Formula & System & Functional & Remark & Maximum possible log10 k∞ at 200 °C, k∞ in s⁻¹ & Maximum possible log10 k∞ at 300 °C, k∞ in s⁻¹ & Maximum possible log10 k∞ at 400 °C, k∞ in s⁻¹ \\
\hline
gas-phase reaction SiCl3(OH) → SiCl3 + OH & - & a collision-limit estimate on ωB97M-V//PBE0-D3(BJ) & not checked against measurements & -41.9 & -31.5 & -24.2 \\
gas-phase reaction Sn(OH)4 → Sn(OH)3 + OH & - & a collision-limit estimate on r²SCAN-D4//PBE0-D3(BJ) & not checked against measurements & -20.2 & -13.6 & -8.9 \\
gas-phase reaction Si2Cl6 → Si(SiCl3)Cl2 + Cl & - & a collision-limit estimate on CCSD(T)//PBE0-D3(BJ) & not checked against measurements & -30.9 & -22.4 & -16.4 \\
the gas-phase reaction [In(OtBu)3]2 → 2 In(OtBu)3 & - & a collision-limit estimate on PBE0-D3(BJ) & not checked against measurements & -4.3 & 0.1 & 3.1 \\
the gas-phase reaction Zr(hmds)(OMe)3 → Zr(OMe)3 + hmds & hmds: bis(trimethylsilyl)amido & a collision-limit estimate on PBE0-D3(BJ) & not checked against measurements & -26.5 & -18.1 & -12.2 \\
gas-phase reaction CrF3 → CrF2 + F & - & a collision-limit estimate on CCSD(T)//PBE0-D3(BJ) & not checked against measurements & -32.4 & -23.8 & -17.7 \\
gas-phase reaction IrF4 → IrF3 + F & - & a collision-limit estimate on ωB97M-V//PBE0-D3(BJ) & not checked against measurements & -23.3 & -16.2 & -11.2 \\
the gas-phase reaction TeHMe → TeH + Me & - & a collision-limit estimate on PBE0-D3(BJ) & not checked against measurements; spin-orbit coupling is treated only roughly & -7.4 & -3.2 & -0.2 \\
gas-phase reaction ZnHF → ZnH + F & - & a collision-limit estimate on ωB97M(2)//PBE0-D3(BJ) & not checked against measurements & -42.4 & -32.1 & -24.8 \\
gas-phase reaction SnH2(py) → SnH2 + pyridine & py: pyridine & a collision-limit estimate on ωB97M(2)//PBE0-D3(BJ) & not checked against measurements & 6.2 & 8.1 & 9.3 \\
the gas-phase reaction InCpMe2 → InMe2 + Cp & - & a collision-limit estimate on CCSD(T)//PBE0-D3(BJ) & not checked against measurements & -8.8 & -3.8 & -0.3 \\
gas-phase reaction [ZnMe(NEtMe)]2 → 2 ZnMe(NEtMe) & - & a collision-limit estimate on PBE0-D3(BJ) & not checked against measurements & 5.9 & 8.3 & 10.0 \\
the gas-phase reaction SeMe(nPr) → SeMe + nPr & - & a collision-limit estimate on CCSD(T)//PBE0-D3(BJ) & not checked against measurements & -9.7 & -4.6 & -1.1 \\
gas-phase reaction GaMe2(SH) → GaMe2 + SH & - & a collision-limit estimate on ωB97M(2)//PBE0-D3(BJ) & not checked against measurements & -24.2 & -16.9 & -11.9 \\
the gas-phase reaction Si(GeH3)(NMe2)3 → Si(NMe2)3 + GeH3 & - & a collision-limit estimate on r²SCAN-D4//PBE0-D3(BJ) & not checked against measurements & -12.7 & -7.1 & -3.3 \\
gas-phase reaction BMe2(NSi2H6) → BMe2 + NSi2H6 & NSi2H6: disilylamido & a collision-limit estimate on PBE0-D3(BJ) & not checked against measurements & -39.5 & -29.1 & -21.7 \\
the gas-phase reaction [NbF5]2 → 2 NbF5 & - & a collision-limit estimate on r²SCAN-D4//PBE0-D3(BJ) & not checked against measurements & 8.9 & 10.6 & 11.7 \\
gas-phase reaction SeMe(SH) → SeMe + SH & - & a collision-limit estimate on PBE0-D3(BJ) & not checked against measurements & -9.8 & -5.1 & -1.9 \\
gas-phase reaction V(NtBu)(NEt2)3 → V(NtBu)(NEt2)2 + NEt2 & - & a collision-limit estimate on ωB97M(2)//PBE0-D3(BJ) & not checked against measurements; far from the other functionals & -13.7 & -7.5 & -3.2 \\
gas-phase reaction InH2(NH2) → InH2 + NH2 & - & a collision-limit estimate on ωB97M-V//PBE0-D3(BJ) & not checked against measurements & -18.4 & -12.2 & -7.8 \\
gas-phase reaction Ru(EtCp)Et(CO)2 → Ru(EtCp)Et(CO) + CO & - & a collision-limit estimate on PBE0-D3(BJ) & not checked against measurements & 0.3 & 3.3 & 5.5 \\
gas-phase reaction PCl2(NHtBu) → PCl2 + NHtBu & - & a collision-limit estimate on PBE0-D3(BJ) & not checked against measurements & -14.4 & -8.4 & -4.2 \\
gas-phase reaction VI2 → VI + I & - & a collision-limit estimate on PBE0-D3(BJ) & not checked against measurements & -18.0 & -11.9 & -7.7 \\
the gas-phase reaction AlCl2(OSiH3) → AlCl2 + OSiH3 & - & a collision-limit estimate on ωB97M(2)//PBE0-D3(BJ) & not checked against measurements & -42.9 & -32.2 & -24.7 \\
gas-phase reaction Zn(SiH3)2 → Zn(SiH3) + SiH3 & - & a collision-limit estimate on PBE0-D3(BJ) & not checked against measurements & -11.0 & -5.8 & -2.2 \\
gas-phase reaction Ga(NEtMe) → Ga + NEtMe & - & a collision-limit estimate on r²SCAN-D4//PBE0-D3(BJ) & not checked against measurements & -15.2 & -9.6 & -5.7 \\
gas-phase reaction GaH2(NH2) → GaH2 + NH2 & - & a collision-limit estimate on CCSD(T)//PBE0-D3(BJ) & not checked against measurements & -25.7 & -18.1 & -12.8 \\
gas-phase reaction Mg(SiH3)2 → Mg(SiH3) + SiH3 & - & a collision-limit estimate on CCSD(T)//PBE0-D3(BJ) & not checked against measurements & -10.0 & -5.2 & -1.9 \\
gas-phase reaction MoCl5(NMe2) → MoCl5 + NMe2 & - & a collision-limit estimate on PBE0-D3(BJ) & not checked against measurements & 5.2 & 7.7 & 9.4 \\
the gas-phase reaction CdCl → Cd + Cl & - & a collision-limit estimate on PBE0-D3(BJ) & not checked against measurements & -8.0 & -4.2 & -1.5 \\
the gas-phase reaction Sr(MeCp)2 → Sr(MeCp) + MeCp & - & a collision-limit estimate on CCSD(T)//PBE0-D3(BJ) & not checked against measurements & -20.6 & -13.5 & -8.6 \\
gas-phase reaction InCl2(Me-amd) → InCl2 + Me-amd & Me-amd: N,N'-dimethylacetamidinato & a collision-limit estimate on ωB97M(2)//PBE0-D3(BJ) & not checked against measurements & -19.6 & -12.8 & -8.0 \\